Calculated properties

| crystal | case | method | remark | result |
|---|---|---|---|---|
| thermal ALD of Al3Sc on the Al/Sc-terminated (111) surface of Al3Sc (first half-cycle ScCl3, second half-cycle AlH3(N(CH3)3)) | doses: 10 Pa for 2 s then 100 Pa for 10 s, with 5 s purges | a mean-field microkinetic model on optB88-vdW//rev-vdW-DF2 (worse than guessing on published processes) | this model missed its lab check; saturation is unsure, as dense layers rebuild the surface; growth, with solid AlN favoured; the co-reactant alone keeps depositing its own metal; not yet steady | net Al loading per cycle at T = 400 °C 20 atoms/nm²; net Sc loading per cycle at T = 400 °C 3.9 atoms/nm² |
| thermal ALD of Al3Ta on Al-terminated Al3Ta(110) from Ta((CH3)3CN)(N(CH3)2)3, then Al(CH3)2Cl, then H2 | doses: 10 Pa for 2 s then 100 Pa for 10 s then 100 Pa for 10 s, with 5 s purges | a mean-field microkinetic model on optB88-vdW//rev-vdW-DF2 (worse than guessing on published processes) | this model missed its lab check; growth from the precursor alone may be false; the model has no sink for the precursor's carbon, so any that stays limits growth; no growth of Al3Ta, with solid AlN favoured; that may be false, as this functional puts deposition too far uphill; not yet steady | net Al loading per cycle at T = 300 °C -0.095 atoms/nm² |
| thermal ALD of NiAl on Al/Ni-terminated NiAl(110) from Ni(iPr-amd)2, then Al(C2H5)3 | doses: 10 Pa for 2 s then 100 Pa for 10 s, with 5 s purges, iPr-amd: N,N'-diisopropylacetamidinate | a mean-field microkinetic model on rev-vdW-DF2 (worse than guessing on published processes) | this model missed its lab check; the precursor already loosens a ligand as it lands; the model has no sink for the precursor's carbon, so any that stays limits growth; no growth of NiAl, with solid AlN favoured; that may be false, as this functional puts deposition too far uphill; not yet steady | net Al loading per cycle at T = 300 °C 0.067 atoms/nm²; net Ni loading per cycle at T = 300 °C 0.00 atoms/nm² |
| thermal ALD of CuAl2 on Al/Cu-terminated θ-CuAl2(101) from Cu(acac)2, then Al(N(CH3)2)3, then H2 | doses: 10 Pa for 2 s then 100 Pa for 10 s then 100 Pa for 10 s, with 5 s purges, acac: acetylacetonate | a mean-field microkinetic model on optB88-vdW//rev-vdW-DF2 (worse than guessing on published processes) | this model missed its lab check; growth from the precursor alone may be false; the precursor already loosens a ligand as it lands; the model has no sink for the precursor's carbon, so any that stays limits growth; saturation is unsure, as dense layers rebuild the surface; no growth of CuAl2, with solid Al2O3 favoured; that may be false, as this functional puts deposition too far uphill; the co-reactant alone keeps depositing its own metal | net Al loading per cycle at T = 400 °C 0.00 atoms/nm²; net Cu loading per cycle at T = 400 °C 0.00 atoms/nm² |
| thermal ALD of ZrAl3 on Al-terminated D023-ZrAl3(110) from ZrCl4, then Al(N(CH3)2)3, then H2 | doses: 10 Pa for 2 s then 100 Pa for 10 s then 100 Pa for 10 s, with 5 s purges | a mean-field microkinetic model on RPBE//rev-vdW-DF2 (worse than guessing on published processes) | this model missed its lab check; saturation is unsure, as dense layers rebuild the surface; the cycles deposit an excess of the co-reactant's metal, off the film's composition; the amount may depend on the film's assumed reach; the co-reactant alone keeps depositing its own metal | net Al loading per cycle at T = 400 °C 1300 atoms/nm²; net Zr loading per cycle at T = 400 °C 5.4 atoms/nm² |
| thermal ALD of IrAl on Al/Ir-terminated IrAl(110) from Ir(EtCp)(cod), then Al(N(CH3)2)3, then H2 | doses: 10 Pa for 2 s then 100 Pa for 10 s then 100 Pa for 10 s, with 5 s purges, cod: 1,5-cyclooctadiene | a mean-field microkinetic model on r2SCAN+rVV10//rev-vdW-DF2 (worse than guessing on published processes) | this model missed its lab check; the model has no sink for the precursor's carbon, so any that stays limits growth; no growth of IrAl, with solid AlN favoured; that may be false, as this functional puts deposition too far uphill; not yet steady | net Al loading per cycle at T = 200 °C 0.058 atoms/nm² |
| thermal ALD of RuAl on Al/Ru-terminated RuAl(110) from Ru(dmbd)(CO)3, then Al(C2H5)3 | doses: 10 Pa for 2 s then 100 Pa for 10 s, with 5 s purges, dmbd: 2,3-dimethylbutadiene | a mean-field microkinetic model on r2SCAN+rVV10//rev-vdW-DF2 (worse than guessing on published processes) | this model missed its lab check; the model has no sink for the precursor's carbon, so any that stays limits growth; the slab's lower magnetic state isn't used; no growth of RuAl, with solid C favoured; that may be false, as this functional puts deposition too far uphill | net Al loading per cycle at T = 200 °C 0.00 atoms/nm²; net Ru loading per cycle at T = 200 °C 0.00 atoms/nm² |
| thermal ALD of CuAl on Al/Cu-terminated η2-CuAl(001) (axes b < c < a) from Cu(P(CH3)3)(acac), then Al(N(CH3)2)3, then H2 | doses: 10 Pa for 2 s then 100 Pa for 10 s then 100 Pa for 10 s, with 5 s purges, acac: acetylacetonate | a mean-field microkinetic model on optB88-vdW//rev-vdW-DF2 (worse than guessing on published processes) | this model missed its lab check; growth from the precursor alone may be false; the model has no sink for the precursor's carbon, so any that stays limits growth; saturation is unsure, as dense layers rebuild the surface; no growth of CuAl, with solid Al2O3 favoured; that may be false, as this functional puts deposition too far uphill; the co-reactant alone keeps depositing its own metal; not yet steady | net Al loading per cycle at T = 300 °C 0.021 atoms/nm²; net Cu loading per cycle at T = 300 °C 0.044 atoms/nm² |
| thermal ALD of Ni2Al3 on Al-terminated Ni2Al3(10-11) from Ni(iPr-dad)2, then Al(CH3)2Cl, then H2 | doses: 10 Pa for 2 s then 100 Pa for 10 s then 100 Pa for 10 s, with 5 s purges, iPr-dad: 1,4-diisopropyl-1,4-diazabutadiene | a mean-field microkinetic model on optB88-vdW//rev-vdW-DF2 (worse than guessing on published processes) | this model missed its lab check; the precursor already loosens a ligand as it lands; the model has no sink for the precursor's carbon, so any that stays limits growth; saturation is unsure, as dense layers rebuild the surface; no growth of Ni2Al3, with solid C favoured; that may be false, as this functional puts deposition too far uphill; the co-reactant alone keeps depositing its own metal | net Al loading per cycle at T = 400 °C 0.00 atoms/nm²; net Ni loading per cycle at T = 400 °C 0.00 atoms/nm² |